Simulation summary

Task: estimate the r2SCAN result for OsB2 on InGaAs2(110).
Answer: interface energy 1.54 J/m²

Q: What does r2SCAN give for TaSi2 on Cd2SeTe(110)?
A: The interface energy is 1.40 J/m².

Task: estimate the r2SCAN result for NiAs2 on GaN(0001).
Answer: interface energy 1.64 J/m²

Task: estimate the r2SCAN result for PdGe on AlGaSb2(110).
Answer: interface energy 0.48 J/m²

Q: What does r2SCAN give for Mo2C on AlSb(001)?
A: The interface energy is 1.39 J/m².

Task: estimate the r2SCAN result for TiSb2 on GaN(10-10).
Answer: interface energy 0.76 J/m²

Q: What does r2SCAN give for PtGe on β-Ga2O3(001)?
A: The interface energy is 1.23 J/m².

Q: What does r2SCAN give for AuZn on 6H-SiC(000-1)?
A: The interface energy is 1.62 J/m².